Calculated properties

[HSE06] Si dangling bond (Si_2Ge≡Si•) near the interface between nitrided SiO₂ and Si₀.₇₅Ge₀.₂₅(110) strained to the Si lattice, 0.7 Å from interface 1 on the Si₀.₇₅Ge₀.₂₅ side (remark: one site in one model; one charge is only metastable; this method failed its lab check on Si and SiC): vertical charge transition level above the Si₀.₇₅Ge₀.₂₅ VBM (charge +1 → 0) = 0.14 eV, relaxation energy after the vertical transition from charge +1 to 0 = 0.25 eV, vertical charge transition level above the Si₀.₇₅Ge₀.₂₅ VBM (charge 0 → +1) = -0.24 eV, relaxation energy after the vertical transition from charge 0 to +1 = 0.13 eV, mass-weighted structural difference between the equilibrium geometries in charge states +1 and 0 = 2.4 amu^½ Å